When a neutral Pt vacancy (next to 2 Pd, 8 Pt and 2 Ru) in RuPt6Pd (P4/mmm) (32-atom cell, from the pure elements) is calculated with GGA-PBEsol, the E_f is 1.34 eV.
We ran r²SCAN+rVV10 on the (11-20) facet of ordered Ba0.5Ca0.5As (P-6m2, no. 187) (14.2 Å film) and found that its work function is 2.75 eV.
We ran GGA-PBEsol on the (001) facet of PdZrSb (Pnma, no. 62) (11.9 Å film) and found that its calculated band gap E_g is 0.00 eV.
We ran GGA-PBEsol on Al at the Ga position (Al_Ga) in Ga2Cu3Y (P6/mmm, no. 191) (1 in 12) and found that its substitutional energy is -0.06 eV.
When In2ZnSeS3 (Cm, no. 8) is calculated with GGA-PBEsol (remark: doubtful), the mean electronic dielectric constant ε_∞ is 6.889 and the n_avg (long-wavelength limit, mean over directions) is 2.625.
We ran GGA-PBEsol on Si substituting for C in Hf4GeC2P (P-6m2) (1 in 8) and found that its substitutional energy is 2.55 eV.
When Y at the Ti position (Y_Ti) in γ-titanium aluminide (P4/mmm, no. 123) (1 in 16) is calculated with r²SCAN, the DOS within ~0.4 eV of E_F is 0.818 states/eV per atom.
When the (010) surface of Ag2Nb3Se6Te (Amm2) (10.2 Å film) is calculated with HSE06 (remark: doubtful: it includes the strain energy of another functional's geometry), the surface energy per unit area is 0.81 J m-2.
When Mo4V (C2/m, no. 12) is calculated with WC, the calculated band gap E_g is 0.00 eV.
When ordered Sn0.4Ge0.2Si0.4 (C2/m, no. 12) is calculated with GGA-PBEsol, the cell parameter a is 21.60 angstrom, the b is 4.169 angstrom, the lattice constant c is 5.945 angstrom, the ρ is 4.713 g/cm^3, the mean nearest-neighbour distance is 2.470 angstrom and the conventional unit-cell parameter β is 105.3 degrees.
We ran GGA-PBEsol on Sb at the Te position (Sb_Te) (site 2 of 4) in Cu6BaSeTe6 (P2, no. 3) (1 in 12) and found that its substitutional energy is 0.67 eV.
When Bi at the Te position (Bi_Te) (next to 2 V and 1 Zr) in a sheet of VZr2S4Te2 (1 in 6) is calculated with r²SCAN, the cell parameter a is 3.601 angstrom, the b is 19.33 angstrom, the vertical distance between the top and bottom atoms is 4.193 angstrom, the average of the 3 shortest interatomic distances from the doping site is 3.156 angstrom and the per-atom area change ΔA/A_0 is 0.081 %.
When a neutral Pd vacancy (10-fold site) in BaPt4Pd8 (C2/m) (26-atom cell, from the pure elements) is calculated with HSE06 (remark: doubtful: it includes the strain energy of another functional's geometry), the E_f is 1.15 eV.
When a neutral Se vacancy (site 4 of 6) in TaWMoSe6 (Cm) (27-atom cell) is calculated with rVV10, the DOS within ~0.4 eV of E_F is 0.495 states/eV per atom.
We ran r²SCAN on the (100) facet of NbYSi (P4/nmm, no. 129) (13.9 Å film) and found that its mean nearest-neighbour distance is 2.770 angstrom, its film thickness measured between the outermost atomic centers is 12.06 angstrom and its minimum interatomic distance is 2.640 angstrom.
We ran HSE06 on Ge at the Sn position (Ge_Sn) in SnGa2Ti5 (Fmmm, no. 69) (1 in 4) and found that its substitutional energy is -0.77 eV.
We ran GGA-PBEsol on the (11-20) facet of Zn2KRbP2 (P-3m1, no. 164) (10.1 Å film) and found that its VBM depth below vacuum is 3.79 eV.
We ran HSE06 on a neutral Ga-on-Mg antisite in Mg4LaGa3 (P4/mmm) (32-atom cell, from the pure elements) (remark: doubtful: it includes the strain energy of another functional's geometry) and found that its E_f is -0.12 eV.
When a neutral Sn interstitial in Zr6AuSn2 (P31m) (27-atom cell) is calculated with LDA, the DOS within ~0.4 eV of E_F is 0.827 states/eV per atom.
We ran GGA-PBEsol on the (10-10) surface of YbFe2 (P63/mmc) (4.3 Å film) (remark: doubtful) and found that its total magnetic moment per atom is 1.62 μ_B/atom.
When the (100) facet of Zn2MgS2Te (Imm2, no. 44) (6.0 Å film) is calculated with r²SCAN+D4, the electron affinity (EA) is 3.28 eV.
We ran r²SCAN on the (001) facet of MoTiSi4 (C2/m, no. 12) (14.1 Å film) and found that its DOS within ~0.2 eV of E_F is 0.498 states/eV per atom.
When PtLu2 (Pnma, no. 62) is calculated with vdW-DF-C09 (remark: doubtful: it includes the strain energy of another functional's geometry), the E_form is -0.95 eV atom⁻¹.
When CdZnCaTeO6 (R3, no. 146) is calculated with HSE06, the volume per atom is 12.5 Å^3/atom.